Calculated properties

According to r2SCAN+rVV10, (0001)-oriented GaN with OH (θ = 0.75) and H2O (θ = 0.25) preadsorbed on separate top Ga atoms, plus HF adsorbed at an areal density of 5.7 × 10¹⁴ cm⁻² (1.05 nm² surface cell) (remark: a rebuilt layer, which a real surface needn't reach; from a provisional projection; the polar slab has an unscreened field; the starting surface has a lower form) has a ⟨ICOHP⟩ of intact N–Ga back bonds before modification (lifted surface N bearing 1 added H) of -5.72 eV and an average ICOHP of the intact N–Ga back bonds after modification for a lifted surface N atom bonded to 1 added H of -5.48 eV.
At the r2SCAN+rVV10 level, a rearranged form of bare β-Ga2O3(010), after adsorbing 0.7 HBr per nm² (1.37 nm² cell) (remark: from a provisional projection) shows an initial-state average ICOHP of the back bonds to Ga left unbroken, for surface O that gains 1 added H neighbors of -6.90 eV and an avg. ICOHP (O–Ga back bonds, intact), after modification, surface O bound to 1 added H of -4.92 eV.